## Hf2PdPt5 (space group #55)
DFT-r2SCAN results
reflectance (450 nm): 59 %
reflectance (550 nm): 56 %
reflectance (633 nm): 60 %
reflectance (650 nm): 60 %

## Ru6Ga5Al (space group #65)
DFT-r2SCAN results
reflectance (450 nm): 44 %
reflectance (550 nm): 28 %
reflectance (633 nm): 32 %
reflectance (650 nm): 42 %

## Sr2MgAg2 (space group P4/mbm)
DFT-r2SCAN results
reflectance (450 nm): 58 %
reflectance (550 nm): 71 %
reflectance (633 nm): 76 %
reflectance (650 nm): 76 %

## Mn3Co (space group P4/mmm)
DFT-r2SCAN results
reflectance (450 nm): 57 %
reflectance (550 nm): 54 %
reflectance (633 nm): 53 %
reflectance (650 nm): 52 %

## Ba2Pt6GeAs (space group #166)
DFT-r2SCAN results
reflectance (450 nm): 47 %
reflectance (550 nm): 48 %
reflectance (633 nm): 48 %
reflectance (650 nm): 48 %

## La2Zn4In3Ga (space group #115)
DFT-r2SCAN results
reflectance (450 nm): 57 %
reflectance (550 nm): 56 %
reflectance (633 nm): 59 %
reflectance (650 nm): 59 %

## Ta5Ga2Sn (space group #69)
DFT-r2SCAN results
reflectance (450 nm): 49 %
reflectance (550 nm): 51 %
reflectance (633 nm): 52 %
reflectance (650 nm): 52 %

## SrNi4Ga6 (space group #187)
DFT-r2SCAN results
reflectance (450 nm): 46 %
reflectance (550 nm): 61 %
reflectance (633 nm): 66 %
reflectance (650 nm): 67 %

## CaNi4Ir (space group #65)
DFT-r2SCAN results
reflectance (450 nm): 62 %
reflectance (550 nm): 66 %
reflectance (633 nm): 64 %
reflectance (650 nm): 63 %

## Ca3Au4Ga4 (space group #71)
DFT-r2SCAN results
reflectance (450 nm): 50 %
reflectance (550 nm): 56 %
reflectance (633 nm): 60 %
reflectance (650 nm): 61 %

## Ca2Ag4GaAl3 (space group #115)
DFT-r2SCAN results
reflectance (450 nm): 66 %
reflectance (550 nm): 78 %
reflectance (633 nm): 78 %
reflectance (650 nm): 77 %

## Sr3Au4Bi4 (space group #71)
r2SCAN+rVV10 results
reflectance (450 nm): 46 %
reflectance (550 nm): 46 %
reflectance (633 nm): 44 %
reflectance (650 nm): 44 %